First-principles data

the first transition state in the aqueous cleavage of the Ti-O bond of Ti(OH)F2-OTi(OH)3 (a cluster model of TiO2) by F⁻, 3 further explicit waters, etchant at 1 mol/L, a path on which the metal first binds the new group; at this point: Ti-F forms and H transfer
functional: B3LYP-D4/C-PCM
Ti-O distance (bond to the leaving group): 1.951 Å
magnitude of the imaginary frequency: 51 cm-1
Ti-F distance (forming bond): 3.246 Å
angle between the forming bond and the bond to the leaving group: 72 degrees